Calculated properties

Q: What does r²SCAN give for Sc3Au4Ge2 (P-62m)?
A: The V/N is 19 Å3/atom.

Task: estimate the r²SCAN result for BaYSn (P4/nmm).
Answer: V/N 38 Å3/atom

Task: estimate the r²SCAN result for Pr3Co4Sn13 (Pm-3n).
Answer: V/N 22 Å3/atom

Q: What does r2SCAN+rVV10 give for NaTlPuCl6 (P-31c)?
A: The V/N is 31 Å3/atom.

Q: What does r2SCAN+rVV10 give for C13H13FO4 (P2_1)?
A: The V/N is 9 Å3/atom.

Q: What does r2SCAN+U+rVV10 give for TlYFeCl6 (C2)?
A: The V/N is 29 Å3/atom.

Task: estimate the r2SCAN+rVV10 result for K2Zn2MnTe4 (C2/m).
Answer: V/N 30 Å3/atom

Q: What does r²SCAN give for Rb2RhNp3O12 (P-1)?
A: The V/N is 17 Å3/atom.